First-principles data

| compound | symmetry | case | functional | remark | result |
|---|---|---|---|---|---|
| hexagonal InGaO3 (10-12) surface | P63/mmc | - | DFT (r2SCAN) | - | surface energy γ 1.4 J m-2 |
| ZnBeSi2N4 | Pc | (010) surface, against: TiO2 | band alignment (HSE06, as a correction to r2SCAN+rVV10) | about 0.4 eV more on a face of like energy | HSE06 electron injection barrier from rutile TiO2 at the most stable facet 3.86 eV |
| Ti3NbAl2C2 (10-10) surface | P3m1 | - | DFT (PBEsol) | - | surface energy γ 2.3 J m-2 |
| MnSnI4 | C2/m | scheme: MBD-FI, parts: layers | HSE06+TS (on r2SCAN+rVV10's structures, with its gain from restacking) | - | HSE06 exfoliation energy E_exf with TS dispersion correction 12.1 meV/Å^2 |
| spinel cadmium indate | Fd-3m | - | py-sc-fermi, on r2SCAN+rVV10's energies with HSE06's band edges | - | log₁₀ of the number of donor atoms incorporated in the lattice per cubic centimeter 19.1 |
| Li2Sc3Pt3 (10-10) surface | P63/mcm | - | DFT (r2SCAN) | - | vacuum work function 4.0 eV |
| Mn2Au5 | C2/m | - | DFT (r2SCAN) | - | total magnetic moment per atom 0.0 μ_B/atom |
| CdInCrS4 | Imma | - | DFT (r2SCAN) | - | ΔH_f -0.9 eV/atom |